{"formula": "BaTa2O6", "sg": "Pbam", "xc": "PBEsol", "GH [GPa]": 66.53, "aggregate Young's modulus Y (VRH) [GPa]": 171.0, "ν (Hill average)": 0.285, "longitudinal sound speed in the polycrystalline material [km s⁻¹]": 5.251, "vt (polycrystal) [km s⁻¹]": 2.880}
{"formula": "AlGeO₃", "sg": "No. 162", "xc": "MACE-MPA-0 (machine-learned potential)", "GH [GPa]": 69.73, "aggregate Young's modulus Y (VRH) [GPa]": 179.7, "c11 [GPa]": 280.1, "c12 [GPa]": 93.20, "c13 [GPa]": 69.69, "c33 [GPa]": 254.8}
{"formula": "Ti₃Fe₂Ga", "sg": "No. 123", "xc": "MACE-MPA-0 (machine-learned potential)", "GH [GPa]": 61.62, "aggregate Young's modulus Y (VRH) [GPa]": 162.7, "c11 [GPa]": 235.6, "c12 [GPa]": 85.06, "c13 [GPa]": 128.0, "c33 [GPa]": 201.5}
{"formula": "CaCdCu₄", "sg": "No. 216", "xc": "PET-MAD-S 1.6 (machine-learned potential)", "GH [GPa]": 34.97, "aggregate Young's modulus Y (VRH) [GPa]": 91.62, "c11 [GPa]": 117.0, "c12 [GPa]": 62.01, "c44 [GPa]": 41.07, "ν (Hill average)": 0.310}
{"formula": "Ga₄P₃N", "sg": "No. 8", "xc": "PBEsol", "GH [GPa]": 54.08, "aggregate Young's modulus Y (VRH) [GPa]": 136.4, "maximum zone-centre phonon frequency ω_max of the modelled cell [cm⁻¹]": 511.0, "mixing enthalpy with respect to P63mc GaN and P63mc GaP [meV/atom]": 165.0, "ν (Hill average)": 0.261, "empirical Vickers hardness estimate [GPa]": 8.166}
{"formula": "InGaSSe", "sg": "No. 6", "xc": "PET-MAD-S 1.6+D3(BJ) (machine-learned potential)", "GH [GPa]": 18.13, "aggregate Young's modulus Y (VRH) [GPa]": 46.22, "ν (Hill average)": 0.275}
{"formula": "CoPt₅Cu₆", "sg": "No. 189", "xc": "MACE-MPA-0 (machine-learned potential)", "GH [GPa]": 64.21, "aggregate Young's modulus Y (VRH) [GPa]": 172.5, "maximum zone-centre phonon frequency ω_max of the modelled cell [cm⁻¹]": 218.6, "mixing enthalpy with respect to P63/mmc CoCu and P63/mmc PtCu [meV/atom]": 3.757, "ν (Hill average)": 0.343, "longitudinal sound speed in the polycrystalline material [km s⁻¹]": 4.327}
{"formula": "Ga4NAs2Sb", "sg": "I-42m", "xc": "PBEsol", "GH [GPa]": 46.06, "aggregate Young's modulus Y (VRH) [GPa]": 116.1, "c11 [GPa]": 124.4, "c12 [GPa]": 58.14, "c13 [GPa]": 61.13}
{"formula": "FeNbF6", "sg": "Fm-3m", "xc": "PET-OMat-S (machine-learned potential)", "GH [GPa]": 22.84, "aggregate Young's modulus Y (VRH) [GPa]": 61.98, "c11 [GPa]": 156.5, "c12 [GPa]": 30.07, "c44 [GPa]": 9.65, "ν (Hill average)": 0.357}
{"formula": "CdHgZn₂TeSe₃", "sg": "No. 8", "xc": "PBEsol", "GH [GPa]": 19.18, "aggregate Young's modulus Y (VRH) [GPa]": 51.43, "maximum zone-centre phonon frequency ω_max of the modelled cell [cm⁻¹]": 211.5, "mixing enthalpy with respect to Cm CdHgZn₂Te₄ and Cm CdHgZn₂Se₄ [meV/atom]": 2.124, "ν (Hill average)": 0.341, "longitudinal sound speed in the polycrystalline material [km s⁻¹]": 3.552}
{"formula": "V₄AlC₂P", "sg": "No. 187", "xc": "PET-OMAD-S (machine-learned potential)", "GH [GPa]": 120.0, "aggregate Young's modulus Y (VRH) [GPa]": 296.8, "c11 [GPa]": 315.0, "c12 [GPa]": 85.52, "c13 [GPa]": 146.0, "c33 [GPa]": 312.0}
{"formula": "Hg2Cd3SSe4", "sg": "Imm2", "xc": "PBEsol", "GH [GPa]": 15.31, "aggregate Young's modulus Y (VRH) [GPa]": 41.93, "ν (Hill average)": 0.369, "longitudinal sound speed in the polycrystalline material [km s⁻¹]": 3.363, "vt (polycrystal) [km s⁻¹]": 1.533, "Debye temperature from elastic constants [K]": 170.1}